DFT results

SCAN+rVV10 predicts that an O atom occupying a C lattice site in α-yttrium dicarbide (substitution level 1/16) has a density of states within about 0.4 eV of the Fermi level of 0.249 states/eV per atom.
rev-vdW-DF2 gives a Pt atom occupying a Pd lattice site (site 3 of 3) in monoclinic Zn<sub>6</sub>Pd<sub>5</sub> (C2/m) (substitution level 1/15) (remark: doubtful: it includes the strain energy of another functional's geometry) a substitution energy of -0.01 eV.
vdW-DF-C09 gives a Pd atom occupying a Ti lattice site in monoclinic titanium trisulfide (P2<sub>1</sub>/m) (substitution level 1/8) (remark: doubtful: it includes the strain energy of another functional's geometry) a substitution energy of 4.73 eV.
PET-OMAD-S (machine-learned potential) predicts that Cu substituting for Ag (9-fold site) in CaAg4Al6 (P-6m2) (1 in 12) has a substitution energy of -0.54 eV.
DFT-PBEsol gives the (1 1 0) tetragonal MgCa<sub>4</sub> surface (P-42<sub>1</sub>c) (film thickness 5.0 Å) (remark: doubtful) a density of states within about 0.2 eV of the Fermi level of 1.192 states/eV per atom.
DFT-PBEsol predicts that the (3 1 1) CaF2-type platinum dialuminide surface (film thickness 7.1 Å) has a work function of 4.53 eV.
DFT (LDA) predicts that tetragonal OsCs<sub>2</sub>O<sub>4</sub> (I-42m) (remark: doubtful) has a hole mass (harmonic mean over directions) of 6.957 m_e.
DFT-HSE06 predicts that tetragonal Al<sub>2</sub>Nb<sub>2</sub>Ti (P4/mbm) has a density of states within about 0.4 eV of the Fermi level of 0.519 states/eV per atom.
SCAN gives a neutral O interstitial defect in trigonal Al<sub>5</sub>ScN<sub>6</sub> (P31m) (36-atom cell, μ<sub>i</sub> = μ<sub>i</sub>(pure element)) (remark: doubtful: it includes the strain energy of another functional's geometry) a formation energy of 0.75 eV.
DFT-HSE06 gives Zr substituting for Sn in fluorite-type PtSn2 (Fm-3m) (1 in 16) a density of states within about 0.4 eV of the Fermi level of 0.292 states/eV per atom.
DFT-PBEsol gives tetragonal Ni<sub>4</sub>LaSi<sub>2</sub> (I4/mcm) an elastic constant C33 of 251.1 GPa, an elastic constant C44 of 35.95 GPa, a Poisson's ratio (Hill average) of 0.382, a longitudinal speed of sound in a polycrystal of 5.438 km/s, a transverse speed of sound in a polycrystal of 2.375 km/s and an elastic Debye temperature of 333.6 K.
DFT-HSE06 gives the (0 0 1) orthorhombic Mo<sub>3</sub>VNb surface (Cmcm) (film thickness 6.6 Å) a work function of 4.70 eV.